Calculated properties

[r²SCAN+rVV10] cubic Ge1 In4 Na1 Sb3 (P-43m): density ρ = 5.51 g/cc, energy above the convex hull of competing phases = 6 meV atom⁻¹, cohesive energy of the solid = 2.89 eV atom⁻¹, total DOS at the Fermi energy = 0.00 per eV per atom
[r²SCAN+rVV10] monoclinic P2 S7 (P2_1/c): density ρ = 2.16 g/cc, energy above the convex hull of competing phases = -10 meV atom⁻¹, cohesive energy of the solid = 3.35 eV atom⁻¹